First-principles data

CuClI [P1], ordered P1 structure with 50% unlike-atom pairs
functional: r²SCAN
remark: doubtful: it includes the strain energy of another functional's geometry
energy relative to the P-1 order with 54% unlike pairs: 10.28 meV/atom

Hg2MgPb3Te6 [Cmmm]
functional: r²SCAN
density: 7.967 g/cm³
mean distance to the nearest neighbour: 3.042 Å
lattice constant a: 6.371 Å
lattice constant b: 18.61 Å
lattice constant c: 6.373 Å
mean distance from the Mg site to its 6 nearest neighbours: 3.086 Å

Ba2MnO3 [P-3m1], at 16 GPa
functional: HLE17
largest spin moment on one atom: 4.595 μB

Al2Sc3Y3N8 [R3m], ε_[1-100] = +0.75%, uniaxial
functional: HISS
volume: 11.7 Å³ per atom